Relaxed structures from a DFT study of these cases:
- solid Fe(C7H4F6P)2; molecular crystal
- gaseous Fe(C7H4F6P)2

They can include metastable forms, forms that only their symmetry keeps from distorting, and reference structures, such as a clean host or a free molecule. Many lattices were held, and may come from another functional.

The crystal (Fe(C7H4F6P)2), relaxed in rev-vdW-DF2 with the lattice free:
{"group": "C2/c", "cell": {"a": 17.549, "b": 9.71, "c": 12.403, "beta": 126.03}, "sites": [["C", "8f", 0.0476, 0.2535, 0.464], ["C", "8f", 0.1073, 0.1968, 0.735], ["C", "8f", 0.1089, 0.3375, 0.7745], ["C", "8f", 0.1159, 0.1077, 0.8356], ["C", "8f", 0.1192, 0.3342, 0.8975], ["C", "8f", 0.124, 0.1936, 0.9352], ["C", "8f", 0.233, 0.1719, 0.668], ["F", "8f", 0.0465, 0.224, 0.1199], ["F", "8f", 0.0543, 0.3886, 0.4992], ["F", "8f", 0.0824, 0.2443, 0.3903], ["F", "8f", 0.2072, 0.3887, 0.2095], ["F", "8f", 0.2435, 0.3772, 0.4119], ["F", "8f", 0.2474, 0.1902, 0.3155], ["Fe", "4e", 0, 0.2301, 0.75], ["H", "8f", 0.1026, 0.4293, 0.7198], ["H", "8f", 0.1172, 0.0044, 0.3347], ["H", "8f", 0.1209, 0.4237, 0.9516], ["H", "8f", 0.1303, 0.1578, 0.0232], ["P", "8f", 0.108, 0.121, 0.6034]]}

A free molecule (14 C, 12 F, 1 Fe, 8 H and 2 P atoms), relaxed in rev-vdW-DF2:
37
pbc="F F F"
H 1.68 2.18 -0.251
H 0.208 1.52 -2.422
H 0.585 -1.239 2.4
H -1.616 -2.104 1.087
H 0.111 1.938 1.941
H -2.273 0.832 -1.585
H 2.55 -0.833 0.583
H -1.038 -2.208 -1.556
F -3.764 3.392 0.495
F -4.66 2.876 2.439
F -2.576 3.558 2.334
F -3.533 0.705 3.975
F -2.072 -0.734 3.179
F -1.451 1.313 3.654
F 4.044 -0.493 -3.49
F 3.922 -0.286 -1.311
F 2.688 0.99 -2.595
F 1.945 -4.148 -2.221
F 3.548 -3.337 -3.494
F 3.652 -3.111 -1.313
P -3.037 0.985 1.358
P 1.744 -1.522 -2.585
C -3.516 2.799 1.704
C -2.472 0.577 3.128
C 3.181 -0.283 -2.456
C 2.804 -3.094 -2.379
C 0.633 1.887 -0.245
C -0.144 1.535 -1.394
C 0.51 -1.412 1.329
C -0.656 -1.868 0.635
C -0.19 1.752 0.915
C -1.449 1.164 -0.956
C 1.546 -1.189 0.371
C -0.358 -1.914 -0.758
C -1.493 1.302 0.485
C 1.018 -1.499 -0.936
Fe -0.07 -0.029 -0.066

A free molecule (14 C, 12 F, 1 Fe, 8 H and 2 P atoms), relaxed in rev-vdW-DF2:
37
pbc="F F F"
H -0.787 1.68 2.243
H 0.769 3.496 0.978
H 1.735 -0.511 -2.281
H 3.228 1.433 -1.138
H -2.013 0.158 0.379
H 0.516 3.1 -1.693
H 0.559 -1.95 -0.321
H 2.978 1.209 1.553
F -3.948 0.939 -1.732
F -3.217 2.856 -2.515
F -3.83 1.259 -3.9
F -2.522 -1.302 -3.658
F -0.51 -1.576 -2.815
F -2.237 -1.368 -1.484
F -1.347 -0.713 2.889
F -0.634 -2.591 3.785
F -0.827 -2.411 1.606
F 1.791 -3.6 1.818
F 3.539 -2.459 2.502
F 2.149 -3.333 3.967
P -1.369 0.962 -2.791
P 1.313 -1.031 2.793
C -3.196 1.503 -2.719
C -1.697 -0.909 -2.647
C -0.453 -1.743 2.732
C 2.218 -2.709 2.758
C -0.69 1.796 1.167
C 0.131 2.756 0.499
C 1.862 -0.351 -1.213
C 2.652 0.676 -0.61
C -1.333 0.981 0.184
C 0.008 2.544 -0.907
C 1.23 -1.108 -0.18
C 2.515 0.568 0.806
C -0.909 1.442 -1.116
C 1.634 -0.548 1.087
Fe 0.692 0.854 -0.028

A free molecule (14 C, 12 F, 1 Fe, 8 H and 2 P atoms), relaxed in rev-vdW-DF2:
37
pbc="F F F"
H 2.112 -0.079 1.992
H 1.814 2.607 1.881
H -1.623 1.434 -1.924
H 0.279 3.326 -1.576
H -0.308 -1.223 1.631
H -0.807 3.143 1.437
H -0.453 -0.994 -1.761
H 2.65 2.069 -1.186
F -2.776 -0.817 3.433
F -2.973 1.331 3.847
F -4.699 0.185 3.098
F -4.505 -1.1 0.52
F -2.964 -0.624 -0.974
F -2.458 -1.845 0.775
F 2.039 -2.384 0.862
F 2.831 -3.618 -0.777
F 0.78 -2.847 -0.87
F 1.673 -2.177 -3.515
F 3.131 -0.58 -3.896
F 3.816 -2.572 -3.252
P -2.858 0.895 1.231
P 2.841 -0.983 -1.281
C -3.349 0.335 2.985
C -3.19 -0.77 0.371
C 2.053 -2.532 -0.502
C 2.843 -1.635 -3.073
C 1.174 0.453 1.851
C 1.017 1.872 1.793
C -0.563 1.251 -1.771
C 0.442 2.25 -1.588
C -0.103 -0.157 1.65
C -0.359 2.157 1.55
C 0.05 -0.036 -1.674
C 1.69 1.592 -1.372
C -1.071 0.898 1.466
C 1.459 0.163 -1.431
Fe 0.366 1.015 0.047
